Simulation summary

According to DFT-PBEsol, tetragonal Cu1 Nb2 Ru1 in P4/mmm, tetragonal has a mean atomic volume of 15.1 A^3/atom.